ωB97X predicts that Ba4HfZrO8 in Cmmm (remark: doubtful: it includes the strain energy of another functional's geometry) has a formation energy referenced to the I4/mmm phases of Ba2ZrO4 and Ba2HfO4 of -0.056 meV atom⁻¹.